HISS gives an O vacancy near the interface of HfO2 on Ge(001) (4.4 Å into the amorphous HfO2 from interface 2, the lower (001) face of Ge against HfO2, at a site bonded to 3 Hf, Fermi level at the VBM of Ge, against O2 molecules) (remark: one site in one model; a lower structure may be missing; not checked against measurements) a defect formation energy in charge state +2 of 2.57 eV. RPBE//rev-vdW-DF2 predicts that AlHCp adsorbed on Al/Cu-terminated η2-CuAl(001) (axes b < c < a) (remark: the same calculation in rev-vdW-DF2 missed its lab check) has a formation energy w.r.t. Al(s) + CH4(g) + H2(g) of 6.19 eV. DFT-r2SCAN predicts that oxygen interstitial close to the amorphous Al2O3/amorphous SiO2 interface (0.7 Å into the amorphous SiO2 from interface 2, bonded to 1 Al + 1 Si at charge +1, bonded to 1 Al + 1 Si at charge -2, Fermi level at the VBM of amorphous Al2O3, against O2 molecules) (remark: one site in one model; the defect moves or rebonds away from this site; its depth differs with its charge; not checked against measurements) has a defect formation energy in charge state -1 of 1.83 eV and a defect formation energy in charge state -2 of 3.25 eV. RPBE//rev-vdW-DF2 predicts that CH3CNCH3 adsorbed on Ni/Si-terminated NiSi(010) (axes b < a < c) (remark: the same calculation in rev-vdW-DF2 missed its lab check) has a formation energy relative to CH4(g), NH3(g) and H2(g) of 3.00 eV. DFT-r2SCAN gives As substituting for Ga near the interface of Al2O3 with the cation-terminated In0.5Ga0.5As(001) surface (0.6 Å into the In0.5Ga0.5As from interface 1, the upper cation-terminated (001) face of In0.5Ga0.5As against Al2O3, at a site bonded to 2 As + 2 O, Fermi level at the VBM of In0.5Ga0.5As, against grey As and α-Ga) (remark: one site in one model; not checked against measurements) a defect formation energy in charge state +2 of 1.64 eV and a defect formation energy in charge state -1 of 3.23 eV. rev-vdW-DF2 gives RuHF4 on the Al/Ru-terminated (110) surface of RuAl (remark: this method missed its lab check) a formation energy w.r.t. Ru(s) + HF(g) + H2(g) of -1.10 eV. r2SCAN+rVV10//rev-vdW-DF2 predicts that CHOH/Ir(111) with 1.9 acac nm⁻² preadsorbed (1.61 nm² cell, acac: acetylacetonate) (remark: the same calculation in rev-vdW-DF2 missed its lab check on clean surfaces) has a formation energy relative to CH4(g), H2O(g) and H2(g) of 0.90 eV. RPBE//rev-vdW-DF2 predicts that COOH on the (10-15) surface of ruthenium precovered with 8.9 CO species per nm² (periodic surface cell of 1.35 square nanometres) (remark: the same calculation in rev-vdW-DF2 missed its lab check on clean surfaces; the layer rearranges into a higher form than its reference, and a lower one may exist; the search may have missed a lower arrangement of the layer) has a formation energy relative to H2O(g), CH4(g) and H2(g) of 2.63 eV and an adsorption energy difference from the bare surface (positive if weaker) of 1.15 eV. RPBE//rev-vdW-DF2 predicts that SiF adsorbed on the Si-terminated HfSi(210) surface (b < c < a) (remark: the same calculation in rev-vdW-DF2 missed its lab check; some starts fell apart, so it may be short-lived) has a formation energy relative to HF(g), SiH4(g) and H2(g) of -0.67 eV. DFT-r2SCAN predicts that a single F-for-O substitution in a low-density model of amorphous InGaZnO4 at 4.75 g/cm³ (O site, original bond lengths Ga–O 1.88 Å, Zn–O 2.01 Å, In–O 2.26 and 2.45 Å, EF at the CBM, referenced to ½F2 and ½O2) (remark: a learned potential made the glass; not checked against measurements; one site in one model; includes a lasting rearrangement of the glass) has a formation energy in charge state +1 of -1.02 eV. optB88-vdW//rev-vdW-DF2 gives atomic Al adsorbed on Al-terminated γ-TiAl(110) precovered with 17.5 Al per nm² (1.37 nm² cell) (remark: the same calculation in rev-vdW-DF2 missed its lab check on clean surfaces) an E_f vs. bulk Al of 0.06 eV and an adsorption energy difference from the bare surface (positive if weaker) of -0.14 eV. DFT-r2SCAN gives In on As's site near the interface of HfO2 on In-terminated InAs(001) (1.1 Å into the InAs from interface 2, the lower cation-terminated (001) face of InAs against HfO2, at a site bonded to 4 In, Fermi level at the VBM of InAs, against tetragonal In and grey As) (remark: one site in one model; includes a wider rearrangement of the stack; not converged with the cell's size; not checked against measurements) a defect formation energy in charge state +4 of 1.18 eV, a defect formation energy in charge state +3 of 1.65 eV and a defect formation energy in charge state +2 of 1.36 eV. r2SCAN+rVV10//rev-vdW-DF2 predicts that Al(acac)(CH3) adsorbed on Rh(100) (acac: acetylacetonate) (remark: the same calculation in rev-vdW-DF2 missed its lab check) has a formation energy w.r.t. Al(s) + CH4(g) + H2O(g) + H2(g) of 1.53 eV. DFT-HSE06 gives interstitial H near the orthorhombic HfO2(100)/amorphous SiO2 interface (1.5 Å into the amorphous SiO2 from interface 2, bonded to 1 O at charge +1, bonded to 1 Hf + 1 Si at charge -1, Fermi level at the VBM of orthorhombic HfO2, against H2 molecules) (remark: one site in one model; the H stays a proton, with its electrons on the stack's own atoms; not checked against measurements) a defect formation energy in charge state 0 of 1.93 eV. r2SCAN+rVV10//rev-vdW-DF2 predicts that atomic Al adsorbed on Mo(110) precovered with 14.3 Al per nm² (1.75 nm² cell) (remark: the same calculation in rev-vdW-DF2 missed its lab check on clean surfaces) has an E_f vs. bulk Al of -0.08 eV. DFT-HSE06 gives an interstitial N2 molecule in 3:1:2 amorphous In-Ga-Zn oxide (ratio In:Ga:Zn) (next to a void, where at charge 0 it settles as molecular N2, both N atoms lacking metal bonds, Fermi level at the bottom of the conduction band, N2 gas as the reference state) (remark: a learned potential made the glass; not checked against measurements; without dispersion; one site in one model) a formation energy in charge state 0 of 0.15 eV. DFT-HSE06 predicts that oxygen vacancy near the a-La2O3/a-HfO2 interface (5.2 Å from interface 2 in a-HfO2, coordinated by 3 Hf, EF at the a-La2O3 VBM, chemical potential referenced to O2 molecules) (remark: one site in one model; not converged with the cell's size; not checked against measurements) has a defect formation energy in charge state 0 of 6.26 eV. rev-vdW-DF2 gives CoH(PF3)2 on the Co/Si-terminated (110) surface of CoSi2 (remark: this method missed its lab check) a formation energy w.r.t. Co(s) + HF(g) + PH3(g) + H2(g) of -5.41 eV. HISS predicts that O-site F in amorphous In-Zn mixed oxide ([In]:[Zn] = 1:5) (EF = EC, relative to ½F2 and ½O2, O site with Zn neighbors at 1.96, 1.99, 2.01 and 2.09 Å in the pristine host) (remark: a learned potential made the glass; not checked against measurements; one site in one model; includes a lasting rearrangement of the glass) has a formation energy in charge state +1 of -1.39 eV. HISS predicts that hydrogen interstitial close to the amorphous La2O3/amorphous SiO2 interface (3.0 Å inside amorphous La2O3 from interface 2, 1×La + 1×O bonding in charge state +1, 3×La in charge state -1, Fermi level at VBM(a-La2O3), μ referenced to gas-phase H2) (remark: one site in one model; the H stays a proton, with its electrons on the stack's own atoms; not converged with the cell's size; not checked against measurements) has a defect formation energy in charge state 0 of 1.39 eV. RPBE//rev-vdW-DF2 predicts that the Al(CH3)2 adsorbate on the NiAl(110) slab with mixed Al–Ni termination and a pre-existing adlayer of 3.2 CH2CHCH2 units per nm² (periodic surface cell of 0.94 square nanometres) (remark: the same calculation in rev-vdW-DF2 missed its lab check on clean surfaces) has a formation energy w.r.t. Al(s) + CH4(g) + H2(g) of 1.42 eV and an adsorption energy difference from the bare surface (positive if weaker) of 0.60 eV. DFT-r2SCAN predicts that V_Ga near the SiO2/Al0.25Ga0.75N interface on the polar faces of Al0.25Ga0.75N (0.8 Å into the Al0.25Ga0.75N from interface 1, the metal face, (0001), of Al0.25Ga0.75N against SiO2, at a site bonded to 3 N + 1 O, Fermi level at the VBM of Al0.25Ga0.75N, against α-Ga) (remark: one site in one model; includes a wider rearrangement of the stack; not converged with the cell's size; not checked against measurements) has a defect formation energy in charge state -1 of 8.05 eV and a defect formation energy in charge state -3 of 11.63 eV. rev-vdW-DF2 predicts that Hf(HCl)Cp(NH)Cl adsorbed on Hf/N-terminated HfN(100) (remark: this method missed its lab check; some starts fell apart, so it may be short-lived) has an E_f [Hf(s)/CH4(g)/HCl(g)/NH3(g)/H2(g) references] of 0.40 eV. DD-PBE0 gives a single F-for-O substitution in an amorphous oxide with cation composition In:Ga:Zn = 5:1:3 (O site, original bond lengths Ga–O 1.92 Å, Zn–O 2.14 Å, In–O 2.26 and 2.28 Å, EF at the CBM, referenced to ½F2 and ½O2) (remark: a learned potential made the glass; not checked against measurements; one site in one model) a formation energy in charge state +1 of -0.74 eV. r2SCAN+rVV10//rev-vdW-DF2 predicts that SiH3SiHSiH3 adsorbed on Ru/Si-terminated CsCl-type RuSi(110) precovered with 2.1 tmm per nm² (0.97 nm² cell, tmm: trimethylenemethane) (remark: the same calculation in rev-vdW-DF2 missed its lab check on clean surfaces; the surface itself rearranges; a bond is so stretched that an adsorbate may be little more than its pieces; the layer rearranges into a higher form than its reference, and a lower one may exist) has a formation energy referenced to gas-phase SiH4 and H2 of -2.87 eV. DFT-HSE06 predicts that interstitial H near the interface of amorphous Al2O3 on ZnO(11-20) (0.8 Å into the ZnO from interface 1, bonded to 1 O at charge +1, bonded to 2 Zn at charge -1, Fermi level at the VBM of ZnO, against H2 molecules) (remark: one site in one model; not checked against measurements) has a defect formation energy in charge state 0 of 2.80 eV and a defect formation energy in charge state -1 of 4.17 eV. HISS gives O interstitial near the interface of SiO2 and Si0.5Ge0.5(001) strained to Si (0.3 Å into the amorphous SiO2 from interface 1, bonded to 2 Si at charge 0, bonded to 2 Si at charge -2, Fermi level at the VBM of Si0.5Ge0.5, against O2 molecules) (remark: one site in one model; not checked against measurements) a defect formation energy in charge state 0 of -4.04 eV. HISS gives interstitial O near the interface of amorphous Al2O3 on amorphous InGa3Zn2O8 (2.4 Å into the amorphous Al2O3 from interface 1, bonded to 3 Al + 1 O at charge 0, bonded to 4 Al at charge -2, Fermi level at the VBM of amorphous InGa3Zn2O8, against O2 molecules) (remark: one site in one model; not checked against measurements) a defect formation energy in charge state 0 of 0.62 eV, a defect formation energy in charge state -1 of 3.91 eV and a defect formation energy in charge state -2 of 6.53 eV. rev-vdW-DF2 gives SiHI2 adsorbed on Si-terminated NbSi2(10-12) precovered with 16.3 F per nm² (periodic surface cell of 1.53 square nanometres) (remark: this method missed its lab check on clean surfaces; the surface itself rearranges; the layer rearranges into a lower form than its reference; the layer has a lower arrangement that the search missed; may include a further rebuilding of the surface) a formation energy relative to HI(g), SiH4(g) and H2(g) of -2.30 eV. rev-vdW-DF2 gives SiHCl2 adsorbed on the Si-terminated (011) surface of MnP-type RhSi (axes b < a < c) with 8.8 Cl per nm² adsorbed beforehand (periodic surface cell of 1.58 square nanometres) (remark: this method missed its lab check on clean surfaces; the layer rearranges into a higher form than its reference, and a lower one may exist; an adsorbed state may be short-lived) a formation energy relative to HCl(g), SiH4(g) and H2(g) of -1.96 eV and an adsorption energy difference from the bare surface (positive if weaker) of 1.08 eV. optB88-vdW//rev-vdW-DF2 gives Ti(N(CH3)2)Cl adsorbed on Si/Ti-terminated Ti5Si3(0001) (remark: the same calculation in rev-vdW-DF2 missed its lab check; the program warned about an electronic state) an E_f [Ti(s)/CH4(g)/NH3(g)/HCl(g)/H2(g) references] of -2.30 eV. DFT-HSE06 gives interstitial O near the interface of SiO2 on the polar faces of GaN (6.2 Å into the amorphous SiO2 from interface 1, the Ga face, (0001), of GaN against SiO2, bonded to 1 O + 1 Si at charge +1, bonded to 1 Ga + 1 Si at charge -2, Fermi level at the VBM of GaN, against O2 molecules) (remark: one site in one model; not checked against measurements) a defect formation energy in charge state 0 of 1.72 eV.